| compound | symmetry | theory | result | experimental value |
|---|---|---|---|---|
| Pt2Ti4N3 | P-3m1 | PBEsol | crystal density 10.16 g cm⁻³; decomposition energy ΔEd (compound minus competing phases) 76 meV atom⁻¹; density of states at the Fermi level 0.48 per eV per atom | - |
| monoclinic AuPd6Tc | #12 | PBEsol | crystal density 13.18 g cm⁻³; density of states at the Fermi level 1.18 per eV per atom | - |
| hexagonal Hf4AlN3 | #194 | r2SCAN | crystal density 11.94 g cm⁻³; energy of cohesion 6.97 eV per atom; density of states at the Fermi level 0.231 per eV per atom | - |
| cubic Mg4Se3S | #221 | r2SCAN | crystal density 3.86 g cm⁻³; decomposition energy ΔEd (compound minus competing phases) 26 meV atom⁻¹; energy of cohesion 3.67 eV per atom | - |
| Nb7V8SiO32 | P1 | r²SCAN+U | crystal density 5.26 g cm⁻³; decomposition energy ΔEd (compound minus competing phases) 60 meV atom⁻¹ | - |
| monoclinic TaCu2RbS4 | #12 | r2SCAN | crystal density 5.02 g cm⁻³; decomposition energy ΔEd (compound minus competing phases) 96 meV atom⁻¹; energy of cohesion 4.47 eV per atom; density of states at the Fermi level 0.17 per eV per atom | - |
| trigonal Hg6NbCsP13 | #147 | r²SCAN+rVV10 | crystal density 6.12 g cm⁻³; decomposition energy ΔEd (compound minus competing phases) 217 meV atom⁻¹; energy of cohesion 2.76 eV per atom | - |
| orthorhombic InBaI3 | #62 | r2SCAN | crystal density 4.70 g cm⁻³; decomposition energy ΔEd (compound minus competing phases) 16 meV atom⁻¹; energy of cohesion 3.10 eV per atom | - |
| tetragonal TaMnN | #129 | r2SCAN | crystal density 11.93 g cm⁻³; decomposition energy ΔEd (compound minus competing phases) 130 meV atom⁻¹; energy of cohesion 6.07 eV per atom; density of states at the Fermi level 0.47 per eV per atom | - |
| hexagonal NaKF2 | #194 | r²SCAN+rVV10 | crystal density 2.80 g cm⁻³; decomposition energy ΔEd (compound minus competing phases) 42 meV atom⁻¹; energy of cohesion 3.89 eV per atom | - |
| triclinic Bi3B4Br5 | #1 | r²SCAN+rVV10 | crystal density 5.55 g cm⁻³; decomposition energy ΔEd (compound minus competing phases) 32 meV atom⁻¹; energy of cohesion 3.77 eV per atom | - |
| orthorhombic In3SeS2 | #63 | r²SCAN+rVV10 | crystal density 4.90 g cm⁻³; decomposition energy ΔEd (compound minus competing phases) 11 meV atom⁻¹; energy of cohesion 3.48 eV per atom | - |
| rhombohedral W6Zn5K4O25 | #146 | r2SCAN | crystal density 4.94 g cm⁻³; decomposition energy ΔEd (compound minus competing phases) 108 meV atom⁻¹; energy of cohesion 5.34 eV per atom | - |
| monoclinic V3O7 | #9 | r²SCAN+rVV10 | crystal density 4.40 g cm⁻³; decomposition energy ΔEd (compound minus competing phases) 29 meV atom⁻¹; energy of cohesion 6.01 eV per atom | V3O7 (C2/c): density = 3.61 g/cm³ |
| monoclinic AlTlS2 | #15 | r²SCAN+rVV10 | crystal density 5.01 g cm⁻³; decomposition energy ΔEd (compound minus competing phases) -56 meV atom⁻¹; energy of cohesion 4.10 eV per atom | - |
| Na4RuPt6Bi6 | Im-3m | r²SCAN+rVV10 | crystal density 12.47 g cm⁻³; energy of cohesion 3.97 eV per atom; density of states at the Fermi level 0.362 per eV per atom | - |